When the reaction W(CH2)(CH3)* → W(CH3)* + CH2* on Si-terminated tetragonal WSi2(112) is calculated with harmonic transition-state theory on r2SCAN+rVV10//rev-vdW-DF2 (remark: the same calculation in rev-vdW-DF2 missed its lab check on barriers; the surface itself rearranges), the log10 of the backward rate constant in s⁻¹ (300 °C, per site at unit coverages) is 2.6.
We ran one-shot HSE06 on r2SCAN+rVV10 orbitals and geometries on a free-standing (101) film of 3 cation layers cut from non-polar orthorhombic (Pbcn) HfO2 (indexed on a 4.9 × 5.7 × 5.2 Å cell, bare) (remark: not checked against measurements; the film left that phase as it relaxed, and what it became depends on the search) and found that its excess energy per surface area (mean of both faces, relative to the crystal) is 1.261 J/m² and its energy relative to the bulk monoclinic (P21/c) phase is 1135.6 meV per cation.